Calculated properties

At the HSE06 level, Y2O2(CN2) (P-3m1) shows a theoretical band gap Eg of 5.23 eV.